TaPtTe5 in Cmcm / r2SCAN+rVV10, from the Fermi surface / mean intraband plasma frequency 3.07 eV
Na4SnS4 in P-421c / r2SCAN+rVV10 / atomic volume 23.2 Å³ per atom
W2TcAsSe5 in Cm / optB86b-vdW / atomic volume 20.3 Å³ per atom
Cs2HgS in P3m1 / r2SCAN+rVV10 / total magnetic moment per atom 0.00 Bohr magnetons per atom
CsTaWO6 in P41 / DFT-r2SCAN / ρ 7.01 g/cc / E_hull (compound itself excluded from the hull) -40 meV/atom / E_coh 6.47 eV atom⁻¹
W3BTe3 in P63/m, element: Te / a learned potential, harmonic, on a structure that the potential relaxed and DFT didn't / MLIP-predicted lowest ω_opt(Γ) (< 0 if imaginary) 53 cm-1 / ω_max(Γ) (MLIP, no LO-TO splitting) 595 cm-1 / lowest phonon frequency at cell-doubling wavevectors from a machine-learning potential (negative if imaginary) 30 cm-1 / wavenumber of the largest imaginary mode from a machine-learned force field (written as negative, 0 if absent) 0 cm-1 / upper limit of the phonon spectrum predicted by an ML potential 612 cm-1 / mean phonon frequency ⟨ω⟩ (MLIP) 185 cm-1
Li4GeSi in Amm2 / r2SCAN, from the Fermi surface / mean intraband plasma frequency 5.00 eV
TbNi2H6 in P4/mmm / DFT-r2SCAN / avg. screening shift (Ni 2p3/2) -0.22 eV
HfNbMo4 in P4mm / DFT-r2SCAN / total magnetic moment per atom 0.00 Bohr magnetons per atom
Cs2MgF4 in I4/mmm / DFT-r2SCAN / total magnetic moment per atom 0.00 Bohr magnetons per atom
CsMgH3 in R-3m, carriers: holes / full matrix elements in PBEsol, on HSE06's bands / μh from full matrix elements 25 cm2/V·s
TiTaC2 in R-3m / DFT-r2SCAN / intrinsic resistivity at 300 K 15.4 μΩ-cm